Simulation summary

HSE06 on r²SCAN+rVV10 geometries gives a freestanding anatase (I41/amd) TiO₂ (101) slab with 4 cation layers (pristine surfaces, ε_biaxial = +2%) (remark: not checked against measurements) a surface energy per unit area (mean of both faces, relative to the equally strained crystal) of 0.64 J m-2 and an absolute vacuum-level difference between the two surfaces of 0.00 eV.
ωB97X-D3(BJ) predicts that gaseous Mg(EtCp)2⁻ (doublet, anion of: bis(ethylcyclopentadienyl)magnesium) (remark: the ion is at best metastable) has a zero point energy (ZPE) of 7.568 eV.
ωB97X-D3(BJ) predicts that gaseous Ni(NMe2)2 (name: bis(dimethylamido)nickel) (remark: a ground state's spin is unsure) has a zero point energy (ZPE) of 4.449 eV.
transition-state theory on optB88-vdW//r²SCAN+rVV10 predicts that bis(ethylcyclopentadienyl)ruthenium adsorbed on a full inhibitor layer of N,N-dimethylaniline (bound by PhNMe2 → C8H10N* + ½ H2; 2.2 per nm²) on pristine TiN(100) (1.78 nm² periodic slab model) (remark: not checked against measurements; its electronic state is in doubt; with estimated vibrations) has an Arrhenius desorption activation energy of the intact molecule at 250 °C of 0.88 eV, a log10(k_des/s⁻¹) for molecular desorption at 150 °C of 7.7, a log10(k_des/s⁻¹) for molecular desorption at 250 °C of 9.7 and a log10(k_des/s⁻¹) for molecular desorption at 350 °C of 11.1.
r2SCAN gives Hf-substituted wurtzite GaN (cation-site fraction 12.5%) with compensating cation vacancies (cation-site fraction 4.17%) (relaxed lattice parameters and positions (zero stress), one Ga₄₀Hf₆N₄₈ SQS, no configurational averaging) (remark: not checked against measurements) an a-axis length of 3.244 Å and a unit-cell dimension along the c axis of 5.170 Å.
harmonic transition-state theory on r²SCAN+rVV10//rev-vdW-DF2 gives the elementary step CH₂NH₂* + * → CH₂NH* + H* on Mo(321) (remark: the same calculation in rev-vdW-DF2 missed its lab check on barriers) a log10 k_fwd (s⁻¹) at 200 °C of 3.8, a log10 k_fwd (s⁻¹) at 300 °C of 5.3, a log10 k_fwd (s⁻¹) at 400 °C of 6.4 and a log10 of the reverse reaction rate per site in s⁻¹ at unit coverages and 300 °C of -3.3.
a collision-limit estimate on ωB97M(2)//PBE0-D3(BJ) predicts that the gas-phase reaction Ru(allyl)2(cod) → Ru(allyl)2 + cod (cod: 1,5-cyclooctadiene) (remark: not checked against measurements; far from the other functionals; a ground state's spin is unsure) has an upper limit of log10 k∞ (k∞ in s⁻¹) at 200 °C of -8.8, an upper limit of log10 k∞ (k∞ in s⁻¹) at 300 °C of -3.5 and an upper limit of log10 k∞ (k∞ in s⁻¹) at 400 °C of 0.2.
transition-state theory on optB88-vdW//r²SCAN+rVV10 predicts that the reaction HfCl4 → HfCl3* + Cl* at a full inhibitor layer of (dimethylamino)trimethylsilane (bound by SiMe3(NMe2) → SiC5H14N* + ½ H2; 2.0 per nm²) on pristine W(110) (in-plane cell area 1.48 nm², pressure of the gas 10 Pa) (remark: not checked against measurements; from a constrained structure, not a true saddle; the inhibitors move aside, over an unknown barrier; the rate leaves out the wait in a deeper state, so may be far too fast; the top may be a constrained point on the way into the layer; with estimated vibrations) has a base-10 logarithm of the unimolecular rate constant from the adsorbed state in s⁻¹ at 250 °C of 7.1.